Simulation summary

a-HfO2/Nb3Zn interface / r2SCAN meta-GGA (remark: a learned potential made the glass) / separated-electrode WF 3.845 eV / unrelaxed work of separation 2.277 J m⁻²
Sb_Si substitutional impurity at the ZrSi(001)∥Si(111) interface, 1.95×10¹⁴ per cm² / HSE06 hybrid DFT (remark: the contact is strongly strained; an idealized interface; the same calculation in r2SCAN failed its lab check) / site energy w.r.t. the main interface site (substitutional, bulk-like Si) 1.04 eV / relative energy (Si site in the 3rd Si atomic layer vs. main interface site) 0.75 eV / relative energy E_rel on a lattice site in the 1st atomic plane of Si (main interface site taken as zero) 0.00 eV / ΔE (substituting for Si in bulk ZrSi, relative to the main interface site) 1.46 eV